DFT results

PBEsol ΔSCF on r2SCAN+rVV10 geometries run on hydroxylated (0001) surface of hexagonal La₂O₃ with 10.0 OH groups per nm², C atom (in C5H7O2; bonded to O and 2 C; one of 2 alike) of reacted acetylacetone (enol) (split into C5H7O2 (on La) and H (on O)), coverage 0.83 per nm² (remark: not checked against measurements; one of several forms of this termination; the surface is metastable, as it has a lower form; other products may be lower; a little less sure, as it converged slowly) finished: C 1s BE shift vs. C bound to O and 2 C in Hacac vapor, r(C–O) 1.25 Å, r(C–C) 1.43–1.50 Å = -2.02 eV
HSE06 hybrid DFT run on C at an interstitial site near the interface of nitrided SiO₂ on 4H-SiC(112̄0), 0.1 Å into the amorphous SiO2 from interface 2, bonded to 1 H + 1 N + 1 Si at charge +2, bonded to 1 O + 2 Si at charge -2 (remark: one site in one model; one charge is only metastable; includes a wider rearrangement of the stack; its rebonding leaves an atom further out short of a bond; not converged with the cell's size; this method missed its lab check) finished: thermodynamic charge-state transition energy (-1/-2) measured from the valence band top of 4H-SiC = 3.22 eV, depth of the -1/-2 charge transition level below the conduction band edge of 4H-SiC = -0.09 eV, (-1/-2) charge transition level above the a-SiO₂ VBM = 5.82 eV, thermodynamic transition level (-1/-2), energy below the conduction band minimum of amorphous SiO₂ = 1.65 eV
PBEsol on HSE06 geometries run on silicon-I, Ga substitutional complexed with a S substitutional, charge 0, spin 1/2, about C3v symmetry, nucleus: Si with 3 Si at 2.35 Å and 1 S at 2.39 Å, with the most spin, mean of 3 alike (remark: probably depends on the cell's size) finished: N↑ − N↓ in the atom's Voronoi cell = 0.088 electrons
r2SCAN meta-GGA run on tantalum nitride (TaN) (P6̄2m, no. 189), diffusion of interstitial Li finished: q_Bader(Li) at the transition state = 0.76 e, μ(Li) at the transition state = 0 μB, relaxation volume ΔV_rel at the transition state = 8.0 Å³, d_min(Li-N) at the TS = 1.76 Å, d_min(Li-Ta) at the TS = 2.04 Å
RPBE run on V_O near the a-HfO₂/1L-WSe₂ interface, 6.3 Å into the amorphous HfO2 from interface 1, total charge 0, reaction: among the atoms of the O vacancy + H2, a step that breaks Hf-O, Hf-O, Hf-O and Hf-H and forms Hf-H and Hf-O (remark: one path at one site in one model; the start was held apart, and is no minimum; the H2 is bound to the site; the start differs between HSE06 and r2SCAN; not checked against measurements) finished: EIS relative to neutral site + H₂(g) = 0.71 eV
HSE06 hybrid DFT run on bixbyite indium oxide, Co incorporated on the In sublattice, charge -1, spin 3/2, on the In site with 6 O at a mean 2.19 Å, about C2 symmetry finished: total spin-up minus spin-down population of the Co atoms = 2.77 electrons, total spin-up minus spin-down population of the In atoms = 0.01 electrons, total spin-up minus spin-down population of the O atoms = 0.22 electrons
r2SCAN on HSE06 geometries run on alpha-gallium nitride, Mn incorporated on the Ga sublattice complexed with Si incorporated on the Ga sublattice, charge 0, spin 5/2, about Cs symmetry, nucleus: Ga with 4 N at 1.90 to 2.03 Å, 3.17 Å from the atom with the most spin, mean of 2 alike finished: e²qQ/h for ⁶⁹Ga = 16.4 MHz, N↑ − N↓ in the atom's Voronoi cell = 0.008 electrons
ωB97M-V//ωB97X-D3(BJ) run on gas-phase ligand exchange between TiHF₃ and SiH₄ to form TiH₂F₂ and SiH₃F finished: Eckart tunneling correction factor for the highest transition state at 100 °C = 0.90, Eckart tunneling correction factor for the highest transition state at 200 °C = 0.91, Eckart tunneling correction factor for the highest transition state at 300 °C = 0.92, Eckart tunneling correction factor for the highest transition state at 400 °C = 0.93
r2SCAN on HSE06 geometries run on alpha-quartz silica, Hf incorporated on the Si sublattice complexed with a native O interstitial, charge +2, spin 1, about C1 symmetry, nucleus: Hf with 6 O at 1.89 to 2.62 Å, part of the defect, 3.44 Å from the atom with the most spin finished: N↑ − N↓ in the atom's Voronoi cell = -0.001 electrons
r2SCAN meta-GGA run on HfC (Fm-3m), interstitial Cl, most stable site, Cl takes a site of C and pushes that atom out, Cl next to 6 Hf and 2 C, host C displaced off the lattice sites (remark: rough, from a coarse k-mesh) finished: relaxation volume = 21.9 Å³
rev-vdW-DF2 run on adsorbed SiH₂Cl₂ on Si-terminated TaSi₂(101̄2) carrying 6.5 pre-adsorbed I per nm², 1.53 nm² cell (remark: the surface itself rearranges; an adsorbed state may be short-lived; it may split as it lands; the search may have missed a lower arrangement of the layer) finished: d(Cl–Si) in the adsorbate = 2.06 Å, d(Si–H) in the adsorbate = 1.48 Å
PBE0-D3(BJ)//ωB97X-D3(BJ) run on gas-phase ligand exchange between Rh(CH₂CHCH₂)(CO)₂ and GeH₄ to form RhH(CO)₂ and GeH₃CH₂CHCH₂ (remark: not checked against measurements) finished: singlet TS enthalpy at 298 K with respect to the isolated reactants (step 1 of 2) = 3.6 kJ mol⁻¹
PBEsol ΔSCF on r2SCAN+rVV10 geometries run on OH-terminated amorphous InGaZnO₄ (6.9 OH nm⁻²), surface O atom (bonded to Ga, Zn and In, and to Zr of the adsorbate; 1.9 Å below the adsorbate-free surface's top heavy atom) beside the adsorbed product of the step O-H* + O-ZrCl3* → (O)2ZrCl2* + HCl (earlier: ZrCl4 binds at O-H and loses Cl as HCl), coverage 0.86 per nm² (remark: its lab check passed, but had no case like this; one small patch, and a learned potential made the glass; the surface is metastable, as it has a lower form; the product may have lower forms) finished: O 1s binding energy (referenced to the vacuum level of the adsorbate-free surface, calibrated to one measured line) = 535.08 eV, binding energy offset of the oxygen 1s photoemission peak from the substrate's own peak = 0.43 eV
optB88-vdW//rev-vdW-DF2 run on I transfer to the surface (SiH₂I₂* → SiH₂I* + I*) on the Si-terminated NiSi₂(111) slab with a preadsorbed Cl layer of 8.7 atoms nm⁻², 1.15 nm² cell (remark: the same calculation in rev-vdW-DF2 missed its lab check on clean surfaces' barriers; the surface itself rearranges; the barrier may be too high, as the path starts above the reactants' lowest state; the layer rearranges into a higher form than its reference, and a lower one may exist) finished: intrinsic activation energy of the surface step, from the adsorbed reactant = 2.51 eV
rev-vdW-DF2 run on atomic H adsorbate on Si-terminated tetragonal MoSi₂(112) with a preadsorbed (CH₃)₃CN density of 2.4 per nm², 1.65 nm² cell finished: q_ads (Bader) = -0.64 e, adsorption-induced work function shift Δφ = 0.02 eV, maximum harmonic vibrational wavenumber of the adsorbate = 1962 cm^-1
r2SCAN ΔSCF on HSE06 geometries run on SiO₂ on (111)-oriented Si, O atom (bonded to 2 Si at 1.62 to 1.64 Å with an angle of 140°; 2.6 Å from the defect's centre; 5.1 Å into the amorphous SiO2 from the other interface) at an O vacancy (charge 0; 5.6 Å into the amorphous SiO2 from the interface) in a stack (remark: atoms' shifts narrowly missed their lab check; one small model of the interface) finished: O 1s BE shift vs. the same atom without the defect = -0.33 eV
HSE06 on r2SCAN geometries run on F-43m InAs with [Sn_As] = 1.1×10²¹ cm⁻³ (6.25% of As sites), periodic array of neutral dopants, at the undoped r2SCAN+rVV10 lattice, no spin-orbit coupling (remark: not checked against measurements; the mass is rough, as the band is strongly mixed) finished: doped-to-undoped band velocity ratio at the Fermi surface, corrected for supercell band folding = 1.04
harmonic transition-state theory on r2SCAN+rVV10//rev-vdW-DF2 run on the reaction CoCp2* → Co(cyclo[CCHCHCHCH])(Cp)* + H* on Co/Si-terminated CoSi(100) precovered with 2.6 N(CH3)2 per nm², 1.56 nm² cell (remark: the same calculation in rev-vdW-DF2 missed its lab check on clean surfaces' barriers; the energy of spin polarization is rev-vdW-DF2's; the slab's lower magnetic state isn't used; may be too fast, as any rise to the separated fragments isn't counted) finished: log₁₀ of the forward rate constant kf (s⁻¹) at 200 °C = 11.0, log₁₀ of the forward rate constant kf (s⁻¹) at 300 °C = 11.3, log₁₀ of the forward rate constant kf (s⁻¹) at 400 °C = 11.5
DFT (PBEsol) run on β-Si₃N₄(101̄0) with 4.5 NH₂/nm² and 4.5 NH/nm², band of the antisymmetric Hf-N stretch of N bonded to two C and Hf (mixed with the rock of CH3 bonded to N; one mode per cell) at the reacting site after the step N-H* + Hf(NMe2)4 → N-Hf(NMe2)3* + HNMe2, 1.3 nm² cell (remark: the product may have lower forms) finished: average length of the stretching bonds = 2.075 Å
r2SCAN with half a core hole run on non-crystalline In–Ga–Zn oxide with [In]:[Ga]:[Zn] = 1:3:6, O atom (neighbours Ga at 1.85 Å (which has 5 O), Zn at 1.93 Å (4 O), Ga at 1.96 Å (5 O)), defect-free, quenched sample 5, 1 eV broadening, energy scale calibrated to ZnO's measured peak (remark: such values missed their lab check; a learned potential made the glass) finished: O K-edge absorption onset at a cross section of 0.25 Mb = 531.94 eV, E_centroid (O K-edge XAS, 528–548 eV) = 539.39 eV, O K-edge NEXAFS peak position (1st of 3) = 534.9 eV, energy position of oxygen K-edge XANES peak 2 of 3 = 541.9 eV, O K-edge absorption peak energy (3rd of 3 peaks) = 546.8 eV
RPBE on rescaled r2SCAN geometries run on RhSi (Pnma), He trapped at a vacancy of Si (remark: not checked against measurements) finished: base-10 logarithm of the number of vacancies per host atom needed to bind half of the helium atoms at 100 °C = -31.9, base-10 logarithm of the number of vacancies per host atom needed to bind half of the helium atoms at 400 °C = -18.1, base-10 logarithm of the number of vacancies per host atom needed to bind half of the helium atoms at 800 °C = -11.8
HSE06-D3(BJ)//r2SCAN+rVV10 run on H-terminated Ge(001)-(2×1), reaction AsH3(g) + H* → AsH2* + H2(g) (exchange with a surface group; the two bonds swap partners) at a surface Ge atom, 2.56 nm² cell (remark: not checked against measurements) finished: E_ads before reaction (negative = bound) = -0.33 eV, energy of reaction between isolated reactants and isolated products = -0.62 eV, reaction energy to the adsorbed product state, referenced to the separated reactants, before desorption = -0.67 eV, desorption energy of the gaseous product = 0.05 eV
HSE06 hybrid DFT run on monoclinic hafnium oxide, F incorporated on the O sublattice complexed with La incorporated on the Hf sublattice, charge +1, spin 1/2, on the O site with 3 Hf at a mean 2.08 Å, about C1 symmetry, nucleus: Hf with 7 O at 2.02 to 2.28 Å, 3.92 Å from the atom with the most spin (remark: the isotropic part lacks core polarization) finished: principal component of A(¹⁷⁷Hf) with the smallest absolute value = 0.67 MHz, hafnium-177 hyperfine interaction tensor eigenvalue with the middle absolute value = 0.79 MHz, largest-magnitude principal value of the ¹⁷⁷Hf hyperfine tensor = 10.6 MHz
ωB97M-V/SMD//B3LYP-D4 run on transition state 2 along the aqueous HF + HCl pathway cleaving Si-N in Si(NH₂)(OH)₂-NHSiH₃, a cluster representing silicon nitride, 3 further explicit waters, etchant at 1 mol/L, its parts already together, associative path; at this point: H transfer finished: Si(central)–N(leaving) Wiberg index = 0.61, central Si atomic charge (IAO) = 1.87 e, intrinsic atomic orbital (IAO) charge of the departing nitrogen = -1.08 e
rev-vdW-DF2 run on clean NiAl(110) surface, ordered monolayer of the sulfonic acid C6H6O3S (R-SO3H → RSO3* + ½ H2, R = phenyl), 4.33 molecules per nm², 2 per cell (remark: this kind of calculation missed its lab check; such changes were mostly too negative) finished: overlayer-induced change in work function ΔW = -2.69 eV
B3LYP-D4/C-PCM run on second intermediate in the aqueous cleavage of the Ge-O bond of Ge(OH)F2-OSiH3 (a cluster model of SiGe's oxide) by water, 3 further explicit waters, in pure water, associative path; at this point: adduct finished: Ge–O distance to the leaving group = 1.839 Å
r2SCAN+rVV10 run on a shorted capacitor of tetragonal (P4mm) PbTiO3 (001) between Au(001) electrodes, 16 cation planes thick, ending in TiO2 below and PbO above, fcc Au strained to fit the film, abrupt single-domain model (remark: not checked against measurements) finished: lower principal epitaxial strain of the electrode on the film (tensile positive) = -5.7 %, major principal strain imposed on the electrode to fit the film (positive in tension) = -5.7 %
RPBE on rescaled r2SCAN geometries run on an extra O atom in amorphous Pd80Si20, mean over cells, without zero-point energy (remark: not checked against measurements; for H in metallic glasses such barriers are mostly above the measured ones; a learned potential made the glass) finished: permeation activation energy EP per atom relative to O₂ gas in its triplet state = 0.92 eV, diffusion activation energy ED = 1.31 eV
r2SCAN with HSE06 band edges run on InAl3P4 (P-43m), interstitial C, an ordered alloy (remark: a lower state may be missing; a charge may not be stable; such peaks were too low in GaN) finished: peak emission energy Eem for hole capture at charge 0 (if radiative) = 1.26 eV
HSE06 on r2SCAN geometries run on amorphous Ga-Zn oxide (Ga:Zn = 2:1), O atom (bonded to 2 Ga and 1 Zn; 2.77 Å from the defect) at an O vacancy (charge 0; the missing O was bonded to 2 Ga and 1 Zn; nearest metals Ga at 1.7 Å, Zn at 1.7 Å, Ga at 2.4 Å, Ga at 3.2 Å and Ga at 3.5 Å) (remark: such values missed their lab check; a learned potential made the glass; the sign means little, as η is near 1) finished: electric quadrupole coupling constant C_Q of the O-17 nucleus = 5.59 MHz
HSE06 hybrid DFT run on α-alumina (R3̄c, no. 167), Re incorporated on the Al sublattice, charge -1, spin 1/2, about C1 symmetry, nucleus: Al with 6 O at 1.81 to 2.00 Å, 3.28 Å from the atom with the most spin finished: ²⁷Al quadrupolar coupling constant = -4.06 MHz, EFG asymmetry (Vxx − Vyy)/Vzz = 0.67, N↑ − N↓ in the atom's Voronoi cell = 0.003 electrons, site-projected net spin of s character (PAW sphere) = 0.001 electrons, PAW-sphere p spin population of the atom = 0.001 electrons, atomic d spin population ρd (PAW sphere) = 0.001 electrons
HSE06-D3(BJ) on r2SCAN+rVV10 geometries run on bilayer of GaSe-type Ga2SSe (S-Ga-Ga-Se from the bottom) on SnS2 in AbC BccB stacking, sites lettered from the bottom, anions in capitals, strained to a common lattice (remark: not checked against measurements) finished: electrostatic potential offset between vacuum plateaus (top minus bottom) = 228.4 mV